Simulation summary

clean AlN(11-20), neutral Mg atom on Al's site, 1.07 nm² cell by rev-vdW-DF2//r2SCAN+rVV10 (remark: r2SCAN+rVV10 missed its lab check; a state is metallic, and so sensitive to the k-mesh) => ΔE$_{seg}$ from layer 5 to layer 3 (negative = favourable) -0.15 eV